{"compound": "amorphous In-Ga-Zn-O (In:Ga:Zn = 2:3:1)", "system": "In atom (bonded to 5 O; to 4 O without the defect; 2.62 Å from the defect) at interstitial H (charge +1; as a hydroxyl; nearest metals Zn at 2.3 Å, Ga at 2.6 Å, In at 2.6 Å, In at 2.7 Å and Ga at 2.9 Å)", "method": "r2SCAN", "remark": "such values missed their lab check, which had only other elements; a learned potential made the glass", "¹¹⁵In nuclear quadrupole coupling constant (C_Q) [MHz]": -221, "quadrupolar asymmetry parameter ηQ": 0.54}
{"compound": "interstitial O near the interface of SiO2 on the polar faces of Al0.25Ga0.75N", "system": "2.4 Å into the Al0.25Ga0.75N from interface 2, the N face, (000-1), of Al0.25Ga0.75N against SiO2, bonded to 2 Al + 2 Ga at charge +2, bonded to 2 Al + 1 Ga at charge -2", "method": "HSE06", "remark": "one site in one model; a metastable level; includes a wider rearrangement of the stack; not converged with the cell's size; an unsure charge correction; this method missed its lab check; includes rebonding", "vertical transition level relative to the valence band maximum of Al0.25Ga0.75N, q = -1 → -2 [eV]": 4.64, "relaxation energy after the vertical transition from charge -1 to -2 [eV]": 2.71, "vertical transition level relative to the valence band maximum of Al0.25Ga0.75N, q = -2 → -1 [eV]": 0.49, "relaxation energy after the vertical transition from charge -2 to -1 [eV]": 1.44, "mass-weighted structural difference between the equilibrium geometries in charge states -1 and -2 [amu^½ Å]": 14.6}